Calculated properties

La3Ni2Ge2 (space group Immm)
functional: vdW-DF-cx
remark: doubtful: it includes the strain energy of another functional's geometry
formation energy per atom: -0.67 eV per atom